DFT results

compound & symmetry & system & method & result \\
\hline
ZrSe3 & P21/m & +2.25% shear strain between [010] and [100] & HSE06+D3 & average distance from each atom to its closest neighbor 2.529 Å; shortest Zr–neighbor distance in the first coordination shell 2.723 Å; longest Zr bond length in the first coordination shell 2.871 Å \\
hexagonal SrLi$_6$Zn$_4$ intermetallic & P$\bar{6}$m2 & keeping the SrMg$_6$Zn$_4$ lattice & r²SCAN & average distance from each atom to its closest neighbor 2.790 Å; average first-shell bond length around the Li site 3.062 Å \\
Ti2PtAl3 & Cmmm & +1.5% shear strain between [100] and [010] & r²SCAN & average distance from each atom to its closest neighbor 2.724 Å; shortest Pt–neighbor distance in the first coordination shell 2.706 Å; longest Pt bond length in the first coordination shell 2.830 Å \\
hexagonal copper iron oxide CuFeO$_2$ & P6$_3$/mmc & 90° spin spiral & PBEsol & average distance from each atom to its closest neighbor 1.864 Å \\